First-principles data

| compound | space group | functional | result |
|---|---|---|---|
| La2PtSi2 | C2/m | r²SCAN | DOS at EF 0.44 per eV per atom |
| AgLaSrTe3 | Cmcm | r2SCAN+rVV10 | hole effective mass along c 0.42 m₀; a-axis hole effective mass 1.1 m₀; m*h,b 1.4 m₀ |